First-principles data

PBEsol run on MoP (#225) finished: formation enthalpy = -0.1 eV per atom
SevenNet-l3i5 (machine-learned potential) run on InGaAl2O6 (#146) finished: formation enthalpy = -2.3 eV per atom
PBEsol run on In5BSbPAs4 (#6) finished: formation enthalpy = 0.0 eV per atom
PBE run on YGaO3 (#12) finished: formation enthalpy = -2.6 eV per atom
LDA run on CoCdZn4O6 (R3) finished: formation enthalpy = -1.4 eV per atom
PBE run on InWO3 (Pm-3m), started as R-3c finished: formation enthalpy = -1.6 eV per atom
PBE run on Ag3Zn3Sn2 (#25) finished: formation enthalpy = 0.1 eV per atom
vdW-DF2 run on RhAg3Sn4 (#10) finished: formation enthalpy = 0.0 eV per atom
PBE run on Ga3AlN3As (#156) finished: formation enthalpy = -0.3 eV per atom
PBE run on Ag4AlVO6 (F222) finished: formation enthalpy = -1.2 eV per atom
PW91 run on fluorite TiO2 (Fm-3m) finished: formation enthalpy = -2.8 eV per atom; vs observed: TiO2 (phase not stated): formation enthalpy -944.7 kJ/mol (298 K)
PBE run on B4P2AsSb (#8) finished: formation enthalpy = 0.0 eV per atom
LDA run on Ge3N4 (#220) finished: formation enthalpy = -0.3 eV per atom; vs observed: Ge3N4 (phase not stated): formation enthalpy -15.1 kcal/mol (298 K)
LDA run on Ru4GeSi3 (R3) (remark: doubtful: it includes the strain energy of another functional's geometry) finished: formation enthalpy = -0.6 eV per atom
MACE-MPA-0 (machine-learned potential) run on KMgHBr2 (#47) finished: formation enthalpy = -1.3 eV per atom
r2SCAN run on Zn4SSeTe2 (#156) finished: formation enthalpy = -0.7 eV per atom